Q: What does r2SCAN+SOC give for the (110) surface of Ru$_3$RhAl$_4$ (#123) (4.2 Å slab)?
A: The calculated E$_{gap}$ is 0.00 eV.

Task: estimate the HISS result for the (001) surface of In$_4$GaTe$_5$ (#71) (10.8 Å slab).
Answer: calculated E$_{gap}$ 0.00 eV

Q: What does mBEEF give for the (100) surface of Hg$_2$SeTe (#31) (6.7 Å slab)?
A: The calculated E$_{gap}$ is 0.84 eV.

Q: What does PBEsol+DMFT give for the (100) surface of FeSO$_4$ (#31) (8.9 Å slab) (remark: not the ground state)?
A: The calculated E$_{gap}$ is 4.61 eV.